Task: estimate the mBEEF result for the (100) surface of MgRuGa (space group Amm2) (6.3 Å film).
Answer: work function 4.42 eV

Task: estimate the r2SCAN+SOC result for the (11-20) surface of Y3AsS2 (space group P-3m1) (5.9 Å film).
Answer: work function 2.85 eV